Calculated properties

When the H_i-V_Al complex in theta-Al2O3 (ground-state configuration in each charge state) is calculated with HSE (remark: not checked against measurements), the lowest principal value of the defect elastic dipole, q = -2, Fermi energy at the valence-band maximum (expansion positive) is -18.8 eV, the elastic dipole P_mid (intermediate eigenvalue, positive for outward expansion of the crystal), charge -2, EF = VBM is 1.8 eV and the most positive principal value of the elastic dipole tensor for charge state -2, Fermi level pinned at the VBM (positive for an expansive defect) is 11.2 eV.
When the Cu_Ga defect in CuAu-I ordered In0.5Ga0.5As [P-4m2, No. 115] (ordered phase of the alloy, minimum-energy defect configuration at each q) is calculated with DD-r2SCAN (remark: not checked against measurements), the lowest principal value of the defect elastic dipole, q = -2, Fermi energy at the valence-band maximum (expansion positive) is -3.3 eV, the elastic dipole P_mid (intermediate eigenvalue, positive for outward expansion of the crystal), charge -2, EF = VBM is -3.3 eV and the most positive principal value of the elastic dipole tensor for charge state -2, Fermi level pinned at the VBM (positive for an expansive defect) is 1.4 eV.
When the B_Si-Al_Si complex in diamond cubic Si (ground-state configuration in each charge state) is calculated with r²SCAN (remark: the pair may not be bound), the lowest principal value of the defect elastic dipole, q = -2, Fermi energy at the valence-band maximum (expansion positive) is -8.1 eV, the elastic dipole P_mid (intermediate eigenvalue, positive for outward expansion of the crystal), charge -2, EF = VBM is -8.1 eV and the most positive principal value of the elastic dipole tensor for charge state -2, Fermi level pinned at the VBM (positive for an expansive defect) is -7.2 eV.
We ran DD-r2SCAN on the V_Al-Y_Al complex in w-AlN (ground-state configuration in each charge state) (remark: not checked against measurements) and found that its lowest principal value of the defect elastic dipole, q = -3, Fermi energy at the valence-band maximum (expansion positive) is -10.3 eV, its elastic dipole P_mid (intermediate eigenvalue, positive for outward expansion of the crystal), charge -3, EF = VBM is 43.3 eV and its most positive principal value of the elastic dipole tensor for charge state -3, Fermi level pinned at the VBM (positive for an expansive defect) is 45.0 eV.
We ran r²SCAN on the F_O-B_Si complex in low quartz (SiO2) (ground-state configuration in each charge state) (remark: not checked against measurements) and found that its algebraically smallest eigenvalue of Pij, the elastic dipole tensor, in the 0 charge state (positive if the crystal expands) is -4.0 eV, its intermediate eigenvalue of the elastic dipole tensor in charge state 0 (positive for lattice expansion) is -2.7 eV and its maximum eigenvalue of the elastic dipole tensor Pij for q = 0 (positive = expansive) is 2.4 eV.
When the As_i defect in zircon-type HfSiO4 (ground-state configuration along the migration path) is calculated with HSE (remark: a rival form or path lies close; not checked against measurements), the lowest principal value of the defect elastic dipole, q = -1, Fermi energy at the valence-band maximum (expansion positive) is 10.2 eV, the elastic dipole P_mid (intermediate eigenvalue, positive for outward expansion of the crystal), charge -1, EF = VBM is 26.4 eV and the most positive principal value of the elastic dipole tensor for charge state -1, Fermi level pinned at the VBM (positive for an expansive defect) is 42.7 eV.
When the H_i defect in 4H-SiC [P6_3mc, No. 186] (ground-state configuration in each charge state) is calculated with r²SCAN (remark: not checked against measurements), the lowest principal value of the defect elastic dipole, q = -1, Fermi energy at the valence-band maximum (expansion positive) is 2.1 eV, the elastic dipole P_mid (intermediate eigenvalue, positive for outward expansion of the crystal), charge -1, EF = VBM is 2.1 eV and the most positive principal value of the elastic dipole tensor for charge state -1, Fermi level pinned at the VBM (positive for an expansive defect) is 6.9 eV.
We ran HSEsol on the H_i defect in diamond (C) (ground-state configuration in each charge state) and found that its lowest principal value of the defect elastic dipole, q = +1, Fermi energy at the valence-band maximum (expansion positive) is 5.7 eV, its elastic dipole P_mid (intermediate eigenvalue, positive for outward expansion of the crystal), charge +1, EF = VBM is 6.1 eV and its most positive principal value of the elastic dipole tensor for charge state +1, Fermi level pinned at the VBM (positive for an expansive defect) is 16.6 eV.
We ran DD-r2SCAN on the B_Si defect in β-Si3N4 (ground-state configuration in each charge state) (remark: not checked against measurements) and found that its lowest principal value of the defect elastic dipole, q = -1, Fermi energy at the valence-band maximum (expansion positive) is -12.1 eV, its elastic dipole P_mid (intermediate eigenvalue, positive for outward expansion of the crystal), charge -1, EF = VBM is -11.2 eV and its most positive principal value of the elastic dipole tensor for charge state -1, Fermi level pinned at the VBM (positive for an expansive defect) is -11.0 eV.
When the V_Ga-N_O complex in beta-Ga2O3 (ground-state configuration in each charge state) is calculated with HSE (remark: not checked against measurements), the lowest principal value of the defect elastic dipole, q = +4, Fermi energy at the valence-band maximum (expansion positive) is 2.3 eV, the elastic dipole P_mid (intermediate eigenvalue, positive for outward expansion of the crystal), charge +4, EF = VBM is 4.7 eV and the most positive principal value of the elastic dipole tensor for charge state +4, Fermi level pinned at the VBM (positive for an expansive defect) is 9.0 eV.
We ran r²SCAN on the F_O-C_O complex in m-HfO2 (ground-state configuration in each charge state) (remark: the supercell may bias an open shell's anisotropy; not checked against measurements) and found that its lowest principal value of the defect elastic dipole, q = +2, Fermi energy at the valence-band maximum (expansion positive) is -1.6 eV, its elastic dipole P_mid (intermediate eigenvalue, positive for outward expansion of the crystal), charge +2, EF = VBM is 6.8 eV and its most positive principal value of the elastic dipole tensor for charge state +2, Fermi level pinned at the VBM (positive for an expansive defect) is 8.8 eV.
When the V_N-S_N complex in rock-salt TiN (ground-state configuration along the migration path) is calculated with r²SCAN (remark: a rival form or path lies close; not checked against measurements), the minimum principal component of the elastic dipole tensor (positive = expansive) is 18.0 eV, the intermediate eigenvalue of the elastic dipole tensor (positive for lattice expansion) is 19.9 eV and the highest principal component of the elastic dipole tensor, P_max (positive for expansion of the host) is 21.6 eV.
We ran HSE on the P_i defect in ZrSiO4 [I4_1/amd, No. 141] (ground-state configuration along the migration path) (remark: a rival form or path lies close; not checked against measurements) and found that its lowest principal value of the defect elastic dipole, q = -1, Fermi energy at the valence-band maximum (expansion positive) is 16.1 eV, its elastic dipole P_mid (intermediate eigenvalue, positive for outward expansion of the crystal), charge -1, EF = VBM is 21.2 eV and its most positive principal value of the elastic dipole tensor for charge state -1, Fermi level pinned at the VBM (positive for an expansive defect) is 30.8 eV.
When Pd on Ru's site next to a vacancy of Ru in hcp Ru [P63/mmc] (in the lowest form on its migration path) is calculated with r²SCAN (remark: a rival form or path lies close; the same calculation in PBEsol missed its lab check), the minimum principal component of the elastic dipole tensor (positive = expansive) is -6.7 eV, the intermediate eigenvalue of the elastic dipole tensor (positive for lattice expansion) is -6.0 eV and the highest principal component of the elastic dipole tensor, P_max (positive for expansion of the host) is -5.4 eV.
When the Cl_i defect in anatase (TiO2) (ground-state configuration along the migration path) is calculated with GGA-PBEsol (remark: a rival form or path lies close; not checked against measurements), the lowest principal value of the defect elastic dipole, q = +1, Fermi energy at the valence-band maximum (expansion positive) is 10.5 eV, the elastic dipole P_mid (intermediate eigenvalue, positive for outward expansion of the crystal), charge +1, EF = VBM is 12.8 eV and the most positive principal value of the elastic dipole tensor for charge state +1, Fermi level pinned at the VBM (positive for an expansive defect) is 23.2 eV.
When the V_O defect in B4 ZnO (ground-state configuration in each charge state) is calculated with r²SCAN (remark: not checked against measurements), the algebraically smallest eigenvalue of Pij, the elastic dipole tensor, in the 0 charge state (positive if the crystal expands) is -9.4 eV, the intermediate eigenvalue of the elastic dipole tensor in charge state 0 (positive for lattice expansion) is -9.4 eV and the maximum eigenvalue of the elastic dipole tensor Pij for q = 0 (positive = expansive) is -9.1 eV.